crystal  space group  functional  remark  formation energy [eV per atom]
monoclinic Sc6GeTe4S  #12  r2SCAN+rVV10  -  -1.44
InGaAlSb3  P3m1  r²SCAN  -  -0.22
cubic Co7Si  #225  r²SCAN  -  -0.10
monoclinic LaInMgTeSe2  #6  r²SCAN  -  -1.35
tetragonal Cd4SSeTe2  #115  DFT-LDA  -  -0.46
rhombohedral SnZnSeTe  #160  r2SCAN+rVV10  -  -0.37
tetragonal HfMn2AsP  #129  MACE-MPA-0 (machine-learned potential)  -  -0.56
orthorhombic CoGeNi2Si4  #25  GGA-PBEsol  -  -0.24
Cu3AsCl3  Pm  GAM  -  -0.31
Ag4Al3  I4mm  MACE-MPA-0 (machine-learned potential)  -  -0.02
rhombohedral RbCuF6  #166  GGA-PBEsol  -  -1.42
tetragonal SrCu4P3  #123  rSCAN  doubtful: it includes the strain energy of another functional's geometry  -0.45
BaMg4GeSi2  P4/mmm  DFT-LDA  -  -0.37
trigonal IrSn4  #152  PET-OMat-S (machine-learned potential)  -  -0.20
hexagonal LuCuO2  #194  MACE-MPA-0 (machine-learned potential)  -  -2.59
monoclinic C5H4I2OS2  #15  SevenNet-0+D3(BJ) (machine-learned potential)  -  -0.21
monoclinic RuAg2O2F4  #12  SevenNet-0 (machine-learned potential)  -  -1.13
Ag2CdSiSe3Te  Cm  r²SCAN  -  -0.37
orthorhombic NbNi2  #71  GGA-PBEsol  -  -0.26
BaSr2CdTe4  P2/m  r²SCAN  -  -1.56
Sr2CdZnO2Se2  P3m1  HSE  -  -1.83
InGeP  R3m  RPA@r2SCAN  doubtful: it includes the strain energy of another functional's geometry  0.07
monoclinic PbGaF5  #15  r²SCAN  doubtful: it includes the strain energy of another functional's geometry  -2.75
trigonal SnW3S3Se5  #156  HSE06+D3(BJ)  doubtful: it includes the strain energy of another functional's geometry  -0.52
cubic V6SnPb  #200  SevenNet-0 (machine-learned potential)  -  0.11
rhombohedral In3GaAsSb3  #160  PET-OMat-S (machine-learned potential)  -  -0.13
rhombohedral Mg2Cu3SbO6  #167  GGA-PBEsol  -  -1.56
monoclinic InCoI3  #12  r2SCAN+rVV10  -  -0.57
monoclinic Ge3SnSSe3  #8  GGA-PBEsol  -  -0.28
monoclinic CuHg2AlSe4  #8  r²SCAN  -  -0.45
cubic Ti6Ga2S  #225  r²SCAN  -  -0.57
Sn3MgS4  Pm-3m  PET-OMat-S (machine-learned potential)  -  -0.59